Calculated properties

compound	symmetry	case	method	result
4H-carborundum	P63mc, No. 186	native C interstitial paired with O in an interstitial position, 4H polytype, charge +1, spin 1/2, about Cs symmetry, nucleus: C with 4 Si at 1.79 to 1.91 Å, 2.85 Å from the atom with the most spin, mean of 2 alike	HSE06	isotropic ¹³C hyperfine coupling constant 24.2 MHz; dipolar part of the ¹³C hyperfine interaction, (A∥ − A_iso)/2 3.14 MHz; spin density integrated over the atom's Voronoi cell 0.029 electrons; l = 0 projected spin population in the atom's PAW sphere 0.004 electrons; p contribution to the site's PAW-sphere spin magnetisation 0.015 electrons
carbon	Fd-3m, No. 227	substitutional Ti atom, charge -1, spin 1/2, about D2d symmetry, nucleus: C with 4 C at 1.54 to 1.56 Å, 2.96 Å from the atom with the most spin, mean of 4 alike	PBEsol on HSE06 geometries	isotropic ¹³C hyperfine coupling constant -1.49 MHz; dipolar part of the ¹³C hyperfine interaction, (A∥ − A_iso)/2 0.47 MHz; spin density integrated over the atom's Voronoi cell 0.001 electrons